Calculated properties

r2SCAN molecular dynamics run on Si(100)-(2×1):H with one H per dimer Si atom, one impact of a neutral 25 eV Ar atom, incident along the normal, on a line that passes 0.35 Å from H 1.4 Å above the top and 0.28 Å from Si at the top, slab at 0 K, depths below the host's highest atom, negative above it (remark: one trajectory, not a mean) finished: E_kin,proj(t = 1.2 fs) = 25.00 eV, E_kin,proj(t = 7.1 fs) = 24.86 eV, E_kin,proj(t = 13.1 fs) = 23.81 eV, E_kin,proj(t = 19.6 fs) = 20.01 eV, E_kin,proj(t = 26 fs) = 16.64 eV, E_kin,proj(t = 33.2 fs) = 7.36 eV
r2SCAN molecular dynamics run on bare W(100), one impact of a neutral 15 eV He atom, incident along the normal, on a line that passes 0.81 Å from W at the top and 1.67 Å from W 1.5 Å below the top, slab at 0 K, depths below the host's highest atom, negative above it (remark: one trajectory, not a mean) finished: E_kin,proj(t = 0.5 fs) = 14.98 eV, E_kin,proj(t = 2.9 fs) = 14.92 eV, E_kin,proj(t = 5.3 fs) = 14.78 eV, E_kin,proj(t = 7.8 fs) = 13.85 eV, E_kin,proj(t = 10.6 fs) = 6.25 eV, E_kin,proj(t = 11.1 fs) = 5.65 eV